When an O atom (neighbours Ga at 1.82 Å (which has 4 O), In at 2.11 Å (5 O), In at 2.14 Å (4 O); 3.98 Å from the defect) at an O vacancy holding one H (charge 0; as H on metal; the missing O was bonded to 1 In, 1 Ga and 1 Zn; nearest metals Ga at 1.8 Å, In at 2.1 Å, Zn at 2.5 Å, Ga at 2.9 Å and Zn at 3.1 Å) in amorphous indium gallium zinc oxide with an atomic ratio of In:Ga:Zn = 1:2:1 is calculated with HSE06 on r2SCAN geometries (remark: a learned potential made the glass; it may ionize in a larger cell; this form is never the stable one in HSE06), the net s spin on the atom (in its PAW sphere) is 0.012 electrons and the net p spin on the atom (in its PAW sphere) is 0.042 electrons.

We ran transition-state theory on rev-vdW-DF2//r2SCAN+rVV10 on GeH4 adsorbed on buckled-dimer p(2×2) phase of the clean (100) face of silicon (1.18 nm² cell, gas at 10 Pa) (remark: this method missed its lab check on desorption) and found that its log10 of the equilibrium fractional coverage by the intact molecule, ignoring reactions (250 °C) is -7.1.

We ran rev-vdW-DF2 on the reaction Si(CH3)3(N(C(CH3)(NCH3))(CH3))* → Me-amd* + Si(CH3)3* on Ru(0001) (Me-amd: N,N'-dimethylacetamidinate) (remark: not checked against measurements) and found that its reaction energy (each species adsorbed separately) is -0.87 eV.

When the removal of one surface atom as AlCl3(g) on AlN(101̄0), initially unterminated, after 1.1 N/nm² were exchanged for 3 Cl each (0.93 nm² cell) is calculated with r2SCAN+rVV10 (remark: not checked against measurements; an upper bound), the removal energy (at the easiest site found, with any ligands taken from the surface) is 7.48 eV.

We ran DFT (LDA) on monoclinic (P21/c) HfO2 with Si on 9.38% of the cation sites (stress-free, one quasi-random Hf29Si3O64 cell) (remark: not checked against measurements; the monoclinic phase is strongly distorted) and found that its calculated band gap (counting any defect levels) is 3.96 eV.

We ran PBE0-D3(BJ)//ωB97X-D3(BJ) on the gas-phase dissociative electron attachment e⁻ + TiEtCl2 → TiEtCl⁻ (rearranged) + Cl (remark: not checked against measurements; a ground state's spin is unsure) and found that its thermochemical threshold energy at 0 K is 4.07 eV.

When gaseous MnCp(NH2) (name: amido(cyclopentadienyl)manganese) is calculated with binary-encounter-Bethe (BEB) theory on Hartree-Fock orbitals with an ωB97M-V threshold (remark: not checked against measurements; Hartree-Fock's electronic state may differ from DFT's), the total electron-impact ionization cross section at 8 eV is 0.0526 Å², the total electron-impact ionization cross section at 10 eV is 0.662 Å², the total electron-impact ionization cross section at 12 eV is 1.69 Å², the total electron-impact ionization cross section at 15 eV is 3.20 Å², the total electron-impact ionization cross section at 20 eV is 6.46 Å² and the total electron-impact ionization cross section at 30 eV is 11.4 Å².

When a Si dangling bond (backed by two Si and one O) with added NH2 near the interface of HfO2/SiO2 on Si(001) (0.6 Å into the Si from interface 1, the upper (001) face of Si against SiO2) is calculated with HISS (remark: one site in one model; the site was built around H, so may be tight; a lower structure may be missing; not checked against measurements), the passivation reaction energy (negative if exothermic) exchanging atoms with N2 molecules and H2 molecules (Fermi level at mid-gap of Si) is -2.65 eV and the passivation reaction energy (negative if exothermic) from NH3, releasing 1/2 H2 (Fermi level at mid-gap of Si) is -1.42 eV.

When interstitial hydrogen in amorphous indium gallium zinc oxide (In:Ga:Zn = 1:3:6) (154-atom sample no. 6) is calculated with DD-PBE0 + transition-state theory with r2SCAN prefactors (remark: a learned potential made the glass; the activation energy is too high, to judge by measurements), the log10 of the defect's diffusivity in cm²/s (charge +1, at 100 °C) is -14.3, the log10 of the defect's diffusivity in cm²/s (charge +1, at 200 °C) is -11.6, the log10 of the defect's diffusivity in cm²/s (charge +1, at 300 °C) is -9.8 and the log10 of the defect's diffusivity in cm²/s (charge +1, at 400 °C) is -8.6.

We ran HSE06 on r2SCAN geometries on a Zn atom (neighbours O at 1.89, 2.00, 2.01 and 2.05 Å; nearest metal Zn at 2.82 Å; 2.89 Å from the defect) at interstitial H (charge 0; as H on metal; nearest metals Zn at 1.8 Å, Zn at 1.8 Å, Zn at 2.7 Å, Zn at 2.9 Å and Zn at 2.9 Å) in amorphous gallium-zinc oxide (1:5 Ga:Zn) (remark: a learned potential made the glass; this form is never the stable one in HSE06) and found that its net s spin on the atom (in its PAW sphere) is -0.001 electrons, its net p spin on the atom (in its PAW sphere) is -0.001 electrons and its net d spin on the atom (in its PAW sphere) is 0.001 electrons.

We ran LAK on r2SCAN geometries on an O atom (bonded to 2 In and 1 Ga; 2.76 Å from the defect) at interstitial H (charge -1; as H on metal; nearest metals Zn at 1.7 Å, Ga at 1.9 Å, In at 3.0 Å, In at 3.3 Å and Zn at 3.4 Å) in amorphous InGaZnO4 (remark: such values missed their lab check; a learned potential made the glass; usually not the lowest form at this charge) and found that its quadrupole coupling C_Q of ¹⁷O is 4.78 MHz.

When the reaction RhCl3* + Al* → RhCl2* + AlCl* on Al/Rh-terminated RhAl(110) is calculated with r2SCAN+rVV10//rev-vdW-DF2 (remark: this method puts whole depositions too far uphill), the reaction energy (each species adsorbed separately) is -1.72 eV.

We ran ωB97M-V/SMD//B3LYP-D4 on the reaction of the OH⁻ anion with Si(OH)₂F–OSiH₃ (model compound for SiO₂) that cleaves the Si–O linkage in water (3 further explicit waters, etchant at 1 mol/L, associative path) (remark: this method missed its lab check) and found that its gas-phase electronic part of the Gibbs energy barrier at 25 °C is 58.7 kJ/mol, its continuum solvation part of the Gibbs energy barrier at 25 °C is -7.2 kJ/mol, its zero-point part of the Gibbs energy barrier at 25 °C is -4.1 kJ/mol, its thermal enthalpy part of the Gibbs energy barrier at 25 °C is -4.5 kJ/mol and its entropic (-TΔS) part of the Gibbs energy barrier at 25 °C is 10.9 kJ/mol.

When As_Se in free-standing monolayer 2H-MoSe₂ is calculated with dielectric-dependent range-separated hybrid r2SCAN (remark: such values missed their lab check), the transition level above valence band (0/-1) is 0.82 eV, the transition level below conduction band (0/-1) is 1.62 eV and the transition level relative to the vacuum level (0/-1) is -5.17 eV.

We ran DFT-r2SCAN on K at an Ti site in a-Ti₄₂C₁₇N₄₁ (mean over sites) (remark: a learned potential made the glass) and found that its Bader charge of K is 0.68 e, its Bader volume of K is 13.8 Å³, its magnetic moment of K is 0.0 μB and its distance from K to its nearest atom is 2.40 Å.

We ran rev-vdW-DF2 on a pseudomorphic Ni overlayer on Ru(0001) (remark: the same calculation in r2SCAN+rVV10 missed its lab check on wetting) and found that its energy per atom to add monolayer 1 from the unstrained bulk metal (negative if it wets) is -0.09 eV, its energy per atom to add monolayer 2 from the unstrained bulk metal is 0.20 eV, its energy per atom to add monolayer 3 from the unstrained bulk metal is 0.19 eV, its change in surface energy from the first monolayer, against the bulk metal is -0.22 J/m² and its energy per atom to bury the first monolayer under the substrate's top layer is 0.56 eV.